(101)-oriented ScCuOS surface [P4/nmm, #129], 16.5 Å thick; hybrid DFT (HSE06); theoretical smallest direct gap 2.686 eV
MgZn2S3 [Cmc21], (100) surface, 5.8 Å film; PBEsol+U; theoretical smallest direct gap 3.184 eV